We ran PW6B95-D3(BJ)//ωB97X-D3(BJ) on gaseous RhBrCl2 (remark: a ground state's spin is unsure) and found that its singlet–triplet energy difference (triplet minus singlet) is -6.7 kJ/mol and its energy of the quintet relative to the singlet is 21.5 kJ/mol. We ran PW6B95-D3(BJ)//ωB97X-D3(BJ) on gaseous NbH(CO)4 and found that its singlet–triplet energy difference (triplet minus singlet) is 44.9 kJ/mol. When gaseous Pt(NH2)3F3 is calculated with r2SCAN-D4//ωB97X-D3(BJ) (remark: spin-contaminated), the singlet–triplet energy difference (triplet minus singlet) is 36.0 kJ/mol. When gaseous RuO(OOH)F3 is calculated with PW6B95-D3(BJ)//ωB97X-D3(BJ), the singlet–triplet energy difference (triplet minus singlet) is 30.2 kJ/mol. When gaseous Rh(NH2)2Cl is calculated with PBE0-D3(BJ)//ωB97X-D3(BJ), the singlet–triplet energy difference (triplet minus singlet) is 40.6 kJ/mol. When gaseous Rh(CH3N(CH3)NH)Cl2 is calculated with r2SCAN-D4//ωB97X-D3(BJ), the singlet–triplet energy difference (triplet minus singlet) is 4.3 kJ/mol.